Calculated properties

Crystal	Case	Method	Remark	min. La–F dist. [Å]	Mean Δ(bond vector) far from dopants [Å]
T-phase (P42/nmc) Hf₀.₅Zr₀.₅O₂ (101) film with 6 layers of metal ions and vacuum on both sides	indexed on a 3.6 × 3.6 × 5.2 Å cell, Hf and Zr in alternate planes, bare, doped with 1 La for Hf and 1 F for O per 45 Å² cell, dopants in the middle layers	r2SCAN+rVV10	not checked against measurements; the doped film is only metastable	3.70	0.11